When Rb$_2$K$_3$InPb$_8$ (R-3m) is calculated with r2SCAN meta-GGA, the E$_{form}$ is -0.3 eV per atom.

When La2GdB10O19 (C2) is calculated with r2SCAN meta-GGA, the E$_{form}$ is -2.9 eV per atom.

When WNi$_2$RhPt (P2$_1$/m) is calculated with r2SCAN meta-GGA, the E$_{form}$ is -0.1 eV per atom.

We ran r²SCAN+U on CdNpVO6 (C2/c) and found that its E$_{form}$ is -2.5 eV per atom.

When PbInClF$_2$ (P2$_1$/m) is calculated with r²SCAN+rVV10, the E$_{form}$ is -1.9 eV per atom.

When CuNb$_4$C$_2$S$_4$ (P3m1) is calculated with r²SCAN+rVV10, the E$_{form}$ is -1.0 eV per atom.

When Pd$_{15}$ZnBi$_4$ (P4/mmm) is calculated with r2SCAN meta-GGA, the E$_{form}$ is -0.3 eV per atom.

We ran r²SCAN+U on CaMo2O(PO4)2 (Pnma) and found that its E$_{form}$ is -2.6 eV per atom.